Calculated properties

At the LDA (VWN) level, trigonal Sn1 Te4 Ti1 in P-3m1, no. 164 shows a density of states within about 0.2 eV of the Fermi level of 0.551 states/eV per atom.

At the PET-OMat-S (machine-learned potential) level, tetragonal C1 Mo1 Si1 in I4mm, no. 107 (-1.6% biaxial strain in the (001) plane) shows an energy relative to the unstrained cell of 3.548 meV/atom and a mean in-plane stress, positive in tension of -2.324 GPa.

According to DFT-PBE, PtZnGe2 in P-3m1 has a volume of 19 Å³ per atom.

At the PET-OMAD-S+D3(BJ) (machine-learned potential) level, HfZrCl8 in P2 (-1.5% biaxial strain in the (001) plane) shows an energy relative to the unstrained cell of 1.476 meV/atom and a mean in-plane stress, positive in tension of -0.653 GPa.